Simulation summary

According to r²SCAN, Ru3Rh2Co5 [P3m1] has a density of electronic states g(E) within roughly 0.4 eV on either side of the Fermi level of 1.059 states/eV per atom, a spin polarisation near the Fermi level of -10.92 % and a maximum spin magnetic moment on a single atom of 1.985 μB.

At the r²SCAN level, the (100) surface of Hf4RuRh3 [I4/mmm] (6.8 Å film) shows a density of electronic states g(E) within roughly 0.2 eV on either side of the Fermi level of 0.706 states/eV per atom.

According to GGA-PBEsol, the point defect Co_Ir (site 2 of 2) in TaIr [Pmma] (1 in 12) has a ΔE_sub of 1.02 eV.

At the r²SCAN level, the (110) surface of MgIn2Ga [I-4m2] (6.6 Å film) shows a work function φ of 4.09 eV.

According to HSE, Ag7AuSn [Imm2] has an atomic volume of 18.3 Å^3/atom.

According to GGA-PBEsol, Ba5AuAg4 [P4/mmm] has a lowest optical phonon frequency at Γ (imaginary shown as negative) of 23.08 1/cm.

At the r²SCAN level, a neutral Cr vacancy in CrAu3 [I4/mmm] (32-atom cell, Au-rich) shows a formation energy E_f of 0.39 eV.

At the GGA-PBEsol level, a neutral C interstitial in Sc4PdGa3 [Pmm2] (32-atom cell, from the pure elements) shows a formation energy E_f of -0.13 eV.

According to HSE, the neutral point defect Y_i in Mg3Y3PdCuAl [P3] (27-atom cell, from the pure elements) (remark: doubtful: it includes the strain energy of another functional's geometry) has a formation energy E_f of 2.83 eV.

According to r²SCAN+D3(BJ), a neutral K vacancy in KLa2TaO6 [C2/m] (40-atom cell) has a net μ_spin per cell of 0.998 μB and a maximum spin magnetic moment on a single atom of 0.123 μB.

At the optB88-vdW level, the neutral point defect Vac_Se (site 7 of 7) in Hf4Se7Te [P3m1] (36-atom cell, from the pure elements) (remark: doubtful: it includes the strain energy of another functional's geometry) shows a formation energy E_f of 3.89 eV.

According to WC, the point defect Ca_Mg in MgW2O6 [Pmn2_1] (1 in 4) has a density of electronic states g(E) within roughly 0.4 eV on either side of the Fermi level of 0.282 states/eV per atom.

At the rVV10 level, the neutral point defect Cu_i in Ge8SSe7 [Cm] (32-atom cell, from the pure elements) shows a formation energy E_f of 1.20 eV.

At the MACE-MPA-0 (machine-learned potential) level, the (010) surface of SrAgVTe3 [P21/m] (6.3 Å film) shows a surface energy σ of 0.44 J/m2.

At the r²SCAN level, Ba5SSe4 [Immm] shows an atomic volume of 36.0 Å^3/atom.

At the DFT-LDA level, BaSrNiF6 [P3m1] shows a maximum spin magnetic moment on a single atom of 1.640 μB.

At the rVV10 level, Y2O2BrI [P4mm] shows a formation energy per atom of -3.12 eV atom⁻¹.

According to SCAN+rVV10, the (110) surface of Ti2CO [I41/amd] (9.0 Å film) has a work function φ of 3.19 eV.

According to OFR2, LiLaPd [P-62m] has a density of electronic states g(E) within roughly 0.4 eV on either side of the Fermi level of 0.603 states/eV per atom.

According to r²SCAN, LaIr2GeP [P4/nmm] has an a of 4.177 Å, a unit cell dimension c of 10.12 Å, a mass per unit volume of 11.80 g/cc, a mean nearest-neighbour (NN) spacing of 2.558 Å and a minimum interatomic distance of 2.317 Å.

At the PET-OMat-S (machine-learned potential) level, Zr3S(100) surface [I-4] (10.7 Å film) shows a surface energy σ of 1.38 J/m2.

At the r²SCAN level, a neutral Cu vacancy in Sr3Rh7Cu2 [C2/m] (36-atom cell, from the pure elements) shows a formation energy E_f of 1.19 eV.

According to HSE, the point defect As_Se in palladium(II) selenide [P4_2/mmc] (12.5% As) has a density of electronic states g(E) within roughly 0.4 eV on either side of the Fermi level of 0.158 states/eV per atom.

According to DFT-LDA, ZnCdV2O7 [C2] has a formation energy per atom of -2.19 eV atom⁻¹.

At the GGA-PBEsol level, EuRh2Ge2(100) surface [I4/mmm] (8.2 Å film) shows a mean nearest-neighbour (NN) spacing of 2.552 Å, a height difference between the highest and lowest nuclei in the film of 6.417 Å and a minimum interatomic distance of 2.395 Å.

At the HSE level, the (110) surface of ZrTi2V2N5 [I4/mmm] (6.4 Å film) shows a calculated VBM–CBM gap of 0.00 eV.

At the r²SCAN level, SrScAgTe3 [P2_1/m] shows a harmonic mean of the directional hole effective masses of 0.375 m₀.

At the HSE level, Mg2YAu2 [I4/mmm] shows a calculated VBM–CBM gap of 0.00 eV.

At the HSE level, cadmium metagermanate(001) surface [C2/c] (10.5 Å film) shows a calculated direct gap E_g,dir of 2.943 eV.

At the GAM level, Ga substituting for Zn in MgHfZn2 [Fm-3m] (1 in 16) (remark: doubtful: it includes the strain energy of another functional's geometry) shows a ΔE_sub of -0.36 eV.

At the HSE12s level, NbV7B8 [C2] (remark: doubtful: it includes the strain energy of another functional's geometry) shows an energy relative to the composition-weighted average of VB and NbB in their I41/amd forms of 38.02 meV/atom.

At the r²SCAN+SOC level, V substituting for W in W4Mo5 [I4/mmm] (12.5% V) shows a density of electronic states g(E) within roughly 0.4 eV on either side of the Fermi level of 0.504 states/eV per atom.